## Al3PAs2 (C2), (100) surface, 17.8 Å film
hybrid DFT (HSE06) results
electron affinity χ: 4.27 eV

## W5S7Se3 (Cm), sheet, 1 layer
r2SCAN+D3(BJ)-ATM+SOC results
remark: doubtful
electron affinity χ: 3.78 eV